formula & case & method & remark & result \\
\hline
clean TiN(100) surface & reaction [C3H4F3S]* + MoO2Cl2 → Cl* + [C3H4F3S]MoO2Cl at a full inhibitor layer of CF3C2H4SH (bound by CF3C2H4SH → C3H4SF3* + ½ H2; 5.6 per nm²), 1.78 nm² cell & r2SCAN+rVV10 & not checked against measurements; in the adsorbed product the ligand only bridges to the surface; other bonds change too & reaction energy (from the separated reactants to the adsorbed products) -0.79 eV \\
amorphous HfO$_2$ surface with an OH density of 6.7 nm⁻² & reaction CHO2* + H2O → HCOOH + OH* at a full inhibitor layer of HCOOH (bound by HCOOH + OH* → CHO2* + H2O; 6.7 per nm²), 1.19 nm² cell & r2SCAN+rVV10 & this method missed its lab check on layers' densities and losses; one patch of a glass that a learned potential made & reaction energy (from the separated reactants to the adsorbed products) -0.38 eV; reaction energy (from the separated reactants to the separated products) 0.57 eV; desorption energy of the gaseous product 0.95 eV \\
bare (110) face of tungsten & reaction HfCl4 → HfCl3* + Cl* at a full inhibitor layer of acetone (bound by acetone → C3H5O* + ½ H2; 4.7 per nm²), 1.48 nm² cell & optB88-vdW//r2SCAN+rVV10 & not checked against measurements & reaction energy (from the separated reactants to the adsorbed products) -0.27 eV \\
Co(0001), with a full layer of H in fcc hollows & reaction Ru(tmm)(CO)3 → Ru(tmm)(CO)2* + CO* (Ru(tmm)(CO)3 = tricarbonyl(trimethylenemethane)ruthenium), 0.84 nm² cell & RPBE//r2SCAN+rVV10 & not checked against measurements & reaction energy (from the separated reactants to the adsorbed products, with the surface annealed) 2.04 eV \\